{"formula": "Pt4Zn", "sg": "#87", "xc": "r2SCAN", "V/N [Å3/atom]": 15}
{"formula": "Ba3Pb2TiO9", "sg": "#164", "xc": "r2SCAN", "remark": "no self-trapped carrier was found", "electron self-trapping energy [eV]": 0.00}
{"formula": "GeIrO4", "sg": "#10", "xc": "r2SCAN", "calculated E_g^dir [eV]": 0.53}
{"formula": "MnRu3", "sg": "#194", "xc": "r2SCAN", "maximum local magnetic moment [μ_B]": 3.27, "saturation magnetic polarisation J_s [T]": 0.25, "magnitude of the spin polarization at the Fermi level [%]": 4, "energy of the lowest non-ferromagnetic order relative to the ferromagnetic state [meV per magnetic atom]": 167}
{"formula": "RbLi2Sc3O6", "sg": "#194", "xc": "G0W0@r2SCAN", "calculated E_g^QP (G₀W₀) [eV]": 6.22}
{"formula": "MgIn2Se4", "sg": "Fd-3m", "xc": "DD-r2SCANH with spin-orbit coupling", "DD-r2SCANH minimum direct gap minus fundamental gap [eV]": 0.00}
{"formula": "Li2MgHfO4", "sg": "#115", "xc": "an optimally tuned hybrid (PBE-based, with a spin-orbit correction)", "calculated lowest direct band gap minus fundamental band gap from the optimally tuned hybrid [eV]": 0.25}
{"formula": "Cs2Li4SrGe16Si8P24", "sg": "#83", "xc": "r2SCAN+rVV10", "G [GPa]": 22, "elastic modulus [GPa]": 55}
{"formula": "Mo9Zn7Al20(301)", "sg": "#12", "xc": "r2SCAN", "E_vac − E_F [eV]": 4.4}
{"formula": "Ti7S8", "sg": "#38", "xc": "PBEsol", "G [GPa]": 89, "elastic modulus [GPa]": 214}
{"formula": "Sc2Nb5C5", "sg": "#2", "xc": "r2SCAN", "V/N [Å3/atom]": 13}
{"formula": "AgVMoTeO8", "sg": "#2", "xc": "r2SCAN", "V/N [Å3/atom]": 16}
{"formula": "PtIn7V7O28(SO4)", "sg": "#1", "xc": "r2SCANh", "calculated density [g/cm^3]": 4.91, "decomposition energy ΔE_d (compound minus competing phases) [meV atom⁻¹]": 25}
{"formula": "BiSbSe2S2", "sg": "#36", "xc": "vdW-DF-cx", "V/N [Å3/atom]": 25}
{"formula": "AgB3O5", "sg": "#18", "xc": "HSE06", "calculated E_gap [eV]": 4.7}
{"formula": "PdIn3", "sg": "#82", "xc": "r2SCAN", "G [GPa]": 12, "elastic modulus [GPa]": 34}